DFT results

CsRbIn2I6 in R3 by r2SCAN+rVV10 → average volume of cesium atoms by Bader partitioning 43.2 Å3, average volume of rubidium atoms by Bader partitioning 34.1 Å3, average volume of indium atoms by Bader partitioning 22.4 Å3, average volume of iodine atoms by Bader partitioning 53.2 Å3
Y5TaN6 in C2/m, monoclinic by HSE → computed energy gap 0.00 eV
Ca2LaUO6 in Pc, monoclinic by r2SCAN+U → 5d-projected electron count per La site in the occupied bands 1.2, occupied La 5d band center relative to the valence band maximum -3.40 eV, 4f-projected electron count per La site in the occupied bands 0.2, occupied La 4f band center relative to the valence band maximum -2.65 eV, 6d-projected electron count per U site in the occupied bands 1.6, occupied U 6d band center relative to the valence band maximum -4.00 eV
TaPd4Pt4 in I4/mmm, tetragonal by r²SCAN → computed E_gap with SO coupling 0.00 eV
LiBaSb in P63/mmc by r2SCAN+rVV10 → electric field gradient Vzz at Li 0.27 ×10²¹ V/m², lithium electric field gradient (EFG) asymmetry parameter 0.00, abs(CQ) for Li 0.265 MHz, max. NQR freq. (Li) 0.132 MHz, electric field gradient Vzz at Ba -2.24 ×10²¹ V/m², barium electric field gradient (EFG) asymmetry parameter 0.00
MgTiCu4Zn2 in P4/mmm, tetragonal by r²SCAN (remark: metallic, and in good metals electrons carry most of the heat) → B/G 2.56, longitudinal speed of sound 5.03 km s⁻¹, S-wave velocity VS 2.55 km s⁻¹, mean sound speed 2.86 km s⁻¹, characteristic Debye temperature Θ 358 K, theoretical minimum κL 1.0 W m⁻¹ K⁻¹
Sr4N2Br in R-3m by r2SCAN+rVV10 → formation enthalpy -1.20 eV/atom
Ca2Pt4ZnSi3 in P-4m2 by r²SCAN → C_abs/V of a small sphere in water (400–700 nm) 25 μm²/μm³, C_abs/V of a small sphere in water (700–1350 nm) 5.9 μm²/μm³